First-principles data

LDA predicts that polar orthorhombic (Pca21) ZrO2 with Sr on 3.12% of the cation sites and compensating vacancies on 1.56% of the O sites ((111) film at +1% biaxial strain, one quasi-random Zr31SrO63 cell, uniform polarization reversal with oxygen crossing the cation planes, through Pbcm) (remark: not checked against measurements) has a polarisation switching barrier of 137.3 meV per formula unit, a ΔE between final and initial polarization states, E_final − E_initial, with dopants kept on their original sites of 0.0 meV per formula unit and a ferroelectric polarization Ps along c, half of the total reversal 2P_s of 66.0 μC cm⁻².